Calculations on Sn on Zn's site at the threading mixed (a+c) dislocation in ZnO (space group P63mc) (Burgers vector 1/3⟨11-23⟩, line along [0001], glide plane (1-100), lowest core structure found, one defect per 10.4 Å of line) with HSE06 on r²SCAN geometries (remark: not checked against measurements) yield a most stable charge state at the dislocation core with the Fermi level at mid-gap of 2 e, a most stable charge state in the bulk with the Fermi level at mid-gap of 2 e, an ε(+2/0) − E_VBM,bulk at the core of 2.31 eV and an ε(+2/+1) − E_VBM in the bulk of 2.29 eV. With PBEsol ΔSCF on r²SCAN geometries, we obtain for the Rhᵢ defect in ZB GaAs (charge -1, atom: Ga with 4 As at 2.45 to 2.56 Å and 1 Rh at 2.47 Å, 2.5 Å from the defect) (remark: such values missed their lab check, which had only other elements; one k-point can split like atoms by about 0.3 eV) a ΔBE(Ga 2p) vs. defect-free bulk of -0.57 eV. With RPBE//r²SCAN+rVV10, we obtain for the etch step Br2(g) → Br (on a further Si) + Br (on a further Si), with the surface's Si-Si parted, and Si-H formed (the first reaction of Br2 near the Si-Si back bond of (*Si)SiBr3; once the site has reacted with 2 HBr) on (2×1) Si(100) with one hydrogen atom chemisorbed on each atom of the surface dimers (cell area 1.18 nm²) (remark: r2SCAN+rVV10 missed its lab check on barriers; another bond may react more easily) a forward barrier from the adsorbed state of 1.56 eV, an E(TS) − E(separated reactants) of 1.69 eV, an Ea,rev of 1.32 eV and a largest energy rise from any state to a later one on the reaction profile (overall barrier) of 1.69 eV. With DFT-r2SCAN, we obtain for a Zn atom (bonded to 4 O; 3.90 Å from the defect) at an O vacancy holding two H (charge +2; as one H on metal and a hydroxyl; the missing O was bonded to 4 Zn; nearest metals Zn at 1.9 Å, Zn at 1.9 Å, Zn at 2.3 Å, Zn at 2.9 Å and Zn at 3.1 Å) in amorphous gallium zinc oxide with an atomic Ga:Zn ratio of 1:5 (remark: such values missed their lab check; a learned potential made the glass) a ⁶⁷Zn quadrupolar coupling constant C_Q of -42.3 MHz and an EFG tensor asymmetry of 0.40. Calculations on the reaction CHCHCHC* → CHCHC* + CH* on Al/Cu-terminated θ-CuAl2(101) with harmonic transition-state theory on RPBE//rev-vdW-DF2 yield a log10 of the forward rate constant in s⁻¹ at 200 °C of -3.4, a log10 of the forward rate constant in s⁻¹ at 300 °C of -0.5, a log10 of the forward rate constant in s⁻¹ at 400 °C of 1.5 and a 300 °C reverse rate constant per site at unit coverages, log10(k/s⁻¹) of 2.5. With DFT-HSE06, we obtain for the Br_O defect in rhombohedral ZnInGaO₄ (space group R3m) (ordered configuration, O site with Ga_1Zn_3 coordination, +1 charge state) (remark: its small supercell probably lowers the symmetry) a distance between Br and its 3 nearest Zn neighbours of 2.40 angstrom, a Br–Zn bond-stretching force constant (3 nearest Zn neighbours) of 4.9 eV/Å², a nearest-neighbor Br–Ga distance of 2.53 angstrom and a k_stretch(Br–Ga) for the nearest Ga of 2.8 eV/Å². With DFT-PBEsol, we obtain for the tetragonal P42/nmc phase of Hf₀.₅Zr₀.₅O₂ with 3.12% of the O sublattice left vacant without charge compensation (epitaxial constraint: polar phase (001), biaxial strain -2%, orientation of lowest energy for this phase, 1 SQS, Hf₁₆Zr₁₆O₆₂) (remark: not checked against measurements) a shortest axis of the pseudocubic unit cell of 4.935 angstrom, a pseudocubic lattice parameter bpc, with apc ≤ bpc ≤ cpc of 5.134 angstrom and a longest pseudocubic lattice constant of 5.178 angstrom. Calculations on a W atom (in Cl3OW; bonded to O and 3 Cl, and to 2 Mo of the surface) of reacted WOCl4 (split into Cl3OW (on Mo) and Cl (on Mo)) on clean Mo(110) surface (areal coverage of 0.89 per square nanometer) with r²SCAN on r²SCAN+rVV10 geometries (remark: other products may be lower) yield an atoms-in-molecules (AIM) charge on W in the ground state of 1.33 e, a net Bader charge of the core-ionized tungsten atom, core-hole charge included of 0.93 e and a gain in QTAIM electron population of the adsorbate due to the core hole (exaggerates the charge transfer) of 1.23. With LAK on r²SCAN geometries, we obtain for an O atom (bonded to 1 In and 2 Ga; to 2 In and 2 Ga without the defect; 2.56 Å from the defect) at interstitial H (charge -1; as a hydroxyl; nearest metals Zn at 2.4 Å, In at 2.5 Å, In at 2.5 Å, Ga at 2.7 Å and Ga at 2.7 Å) in amorphous In-Ga-Zn oxide (In:Ga:Zn = 2:3:1) (remark: such values missed their lab check; a learned potential made the glass; metals trap two of the electrons, and in HSE06 such forms are almost never as stable as charge +1) a nuclear quadrupole coupling constant C_Q of ¹⁷O of 3.27 MHz. With HSE06 ΔSCF on r²SCAN+rVV10 geometries, we obtain for a surface O atom (bonded to H and 2 Hf, and to Ta of the adsorbate; donating an H bond to O; 0.5 Å below the adsorbate-free surface's top heavy atom) beside the adsorbed product of the step O-H* + Ta(NMe2)5 → O-Ta(NMe2)4* + HNMe2 on hydroxylated monoclinic HfO₂ (001) facet with 7.6 μ-OH groups per nm² (areal coverage of 0.95 per square nanometer) (remark: its lab check passed, but had no case like this; the product may have lower forms) an O 1s binding energy (referenced to the vacuum level of the adsorbate-free surface, calibrated to one measured line) of 536.78 eV and an O 1s core-level shift with respect to the substrate line of 1.47 eV. With DFT-r2SCAN, we obtain for Re on Zn's site in MgZnO2 (space group Pmc21) (an ordered alloy) (remark: the spin is unsure) a number of unpaired electrons in the +4 charge state of 1, a number of unpaired electrons in the +3 charge state of 2, a number of unpaired electrons in the +2 charge state of 1, a number of unpaired electrons in the 0 charge state of 3, a Re local moment for q = +4 (PAW sphere) of 0.79 Bohr magnetons and a Re local moment for q = +3 (PAW sphere) of 1.60 Bohr magnetons. Calculations on an ordered monolayer of the sulfonic acid C4H10O3S (R-SO3H → RSO3* + ½ H2, R = butyl) on bare Cu(100) surface (5.26 molecules/nm², 2 per cell) with BEEF-vdW on rev-vdW-DF2 geometries (remark: not checked against measurements) yield an average reaction energy per adsorbate (uncoated surface and gas as reference, negative = favourable) of -0.97 eV and a Φ_bare of 4.74 eV. Calculations on the band of the O-H stretch of weakly hydrogen-bonded OH bonded to Si (one mode per cell) at the reacting site after the step O-H* + SiMe3(NEt2) → O-SiMe2(NEt2)* + CH4 on SiO₂(101) (α-cristobalite, 4.9 single silanols/nm²) (1.6 nm² surface cell) with rev-vdW-DF2 (remark: such values missed their lab check in r2SCAN+rVV10; the product may have lower forms) yield a harmonic normal-mode frequency of 3561 cm⁻¹. Calculations on Ru substituting for Si at the coincidence interface of tetragonal MoSi2(110) with Ti-terminated TiN(111) (one solute atom per 0.71 nm², matched at 4:9 surface cells, rotated by 0.1°, TiN strained by 0.9% and 0.6%) with DFT-r2SCAN (remark: not checked against measurements; an idealized interface, with no sites tried inside the TiN; may not be fully relaxed; the conductor would break within itself first) yield a ΔEFS of a substitutional solute, bulk MoSi₂ site to MoSi₂ fracture surface (negative if bound) of -3.38 eV. Calculations on S adsorbed on clean ZrN(100), coverage 2.4 nm⁻² (0.84 nm² supercell) with r²SCAN+rVV10 yield a q_Zr from Bader analysis before modification, averaged over surface Zr that will bond to 1 added S of 1.99 e, a post-modification mean Bader charge of surface Zr bound to 1 added S of 2.13 e, an avg. Zr-N back bond length, surface before modification, intact bonds, surface Zr with 1 added S of 2.268 angstrom and an average length of the unbroken Zr–N back bonds after surface modification, for surface Zr atoms with 1 added S attached of 2.339 angstrom. Calculations on the elementary step SiH₃Cl* → SiH₂Cl* + H* on CoSi(100) (Co/Si termination) precovered with 1.9 cyclopentadienyl (Cp) per nm² (supercell area of 1.56 nm²) with optB88-vdW//rev-vdW-DF2 (remark: the same calculation in rev-vdW-DF2 missed its lab check on clean surfaces' barriers; the clean surface's value is doubtful; the clean surface's cell may differ in width) yield a difference in gas-referenced transition-state energy between the covered and clean surfaces (covered − clean) of -0.03 eV.